Simulation summary

Crystal	Space group	System	Theory	Remark	Result
B2AsP	P-4m2	4 + 4 superlattice	GFN1-xTB (tight binding)	-	m$_h$* (harmonic average over directions) 0.220 m₀
TlRbF$_2$	#59	2 + 2 superlattice	r2SCAN+rVV10	doubtful	m$_h$* (harmonic average over directions) 1.605 m₀
Pt$_2$Rb$_3$CsSb$_4$	#38	-	PBEsol	doubtful	m$_h$* (harmonic average over directions) 2.073 m₀
Cd$_3$Mg$_3$S$_2$Te$_4$	#8	-	PBEsol	-	m$_h$* (harmonic average over directions) 0.302 m₀
InCl	#225	-	HISS	-	m$_h$* (harmonic average over directions) 0.342 m₀
Zn$_2$SeS	#115	4 + 4 superlattice	HSE06	-	m$_h$* (harmonic average over directions) 0.456 m₀
Cd2ZnHgS4	Pm	1 + 1 superlattice	PBEsol	-	m$_h$* (harmonic average over directions) 0.214 m₀
Ga$_2$AsP	#26	1 + 1 superlattice	PBEsol	-	m$_h$* (harmonic average over directions) 0.184 m₀
YSeS	Pmmn	2 + 2 superlattice	r2SCAN-L	-	m$_h$* (harmonic average over directions) 0.490 m₀; median optical transition energy E$_{med}$ 5.114 eV
HgMgCd$_4$Se$_4$Te$_2$	#25	1 + 1 superlattice	EV93	-	m$_h$* (harmonic average over directions) 0.354 m₀
Pt2SnGeO2	Pc	2 + 2 superlattice	PBEsol	-	m$_h$* (harmonic average over directions) 1.075 m₀
WMoCa$_2$O$_8$	#82	1 + 1 superlattice	r²SCAN	doubtful	m$_h$* (harmonic average over directions) 2.163 m₀
Zn$_5$CdSe$_3$S$_3$	#146	2 + 2 superlattice	LDA	-	m$_h$* (harmonic average over directions) 0.318 m₀
TiGeO$_4$	#88	-	WC	doubtful	m$_h$* (harmonic average over directions) 2.634 m₀
4H-SnSe$_2$	-	-	r2SCAN+D3(BJ)	-	m$_h$* (harmonic average over directions) 1.179 m₀
MgSiAsP	#24	1 + 1 superlattice	r²SCAN	-	m$_h$* (harmonic average over directions) 0.318 m₀
Ge2SSeSn2Te2	#7	2/2 superlattice	PBEsol	doubtful	m$_h$* (harmonic average over directions) 0.184 m₀
MgCd$_3$Se$_2$S$_2$	#160	2 + 2 superlattice	PBEsol	-	m$_h$* (harmonic average over directions) 0.320 m₀; G$_{Hill}$ 16.20 GPa; modulus of elasticity (Hill average) 44.28 GPa; C$_{11}$ 83.03 GPa; C$_{12}$ 44.76 GPa; C$_{13}$ 39.28 GPa
SrLi2O2	I41/amd	-	HSE06	doubtful	m$_h$* (harmonic average over directions) 1.638 m₀
PbZrCaBaO$_6$	#8	1 + 1 superlattice	PBEsol	doubtful: two programs disagree under PBEsol	m$_h$* (harmonic average over directions) 1.115 m₀
GaAlAg$_2$O$_4$	#187	2 + 2 superlattice	PBEsol+D3	-	m$_h$* (harmonic average over directions) 1.281 m₀
Ga4TeSeS2	P3m1	2 + 2 superlattice	r2SCAN+D3(BJ)	-	m$_h$* (harmonic average over directions) 0.276 m₀
ScNaS$_2$	#156	-	PBEsol	-	m$_h$* (harmonic average over directions) 0.495 m₀; median optical transition energy E$_{med}$ 4.921 eV
SnZn$_2$GeAs$_4$	#7	2 + 2 superlattice	r²SCAN	doubtful: the gap is so narrow that the bands may be inverted	m$_h$* (harmonic average over directions) 0.069 m₀
wurtzite MgS	#186	-	GLLB-SC	-	m$_h$* (harmonic average over directions) 0.846 m₀
scheelite-type CaSeO$_4$	-	-	PBEsol	-	m$_h$* (harmonic average over directions) 5.894 m₀
BiLi$_2$Sr$_2$SbTe$_6$	#6	1 + 1 superlattice	r²SCAN	doubtful	m$_h$* (harmonic average over directions) 0.662 m₀
Y$_2$SrSe$_2$S$_2$	#10	1 + 1 superlattice	WC	doubtful	m$_h$* (harmonic average over directions) 0.538 m₀
MgSiN2	Cm	-	PBEsol	doubtful	m$_h$* (harmonic average over directions) 1.286 m₀
Al$_2$Ga$_2$PAs$_3$	#25	-	HSE06	-	m$_h$* (harmonic average over directions) 0.226 m₀
Zn$_2$CdMgSe$_4$	#25	-	r²SCAN	-	m$_h$* (harmonic average over directions) 0.382 m₀
PbFeNbLi	#216	-	r²SCAN	-	m$_h$* (harmonic average over directions) 0.913 m₀